Calculated properties

Crystal, Symmetry, Case, Method, Result
UNI, -, isolated sheet, PBEsol+SOC, maximum atom-resolved spin moment 1.558 Bohr magnetons; maximum absolute m_orb over all atomic sites 1.587 Bohr magnetons
trigonal PbFe2Cl6, #162, on the lattice of PbMn2Cl6, HSE06, maximum atom-resolved spin moment 3.672 Bohr magnetons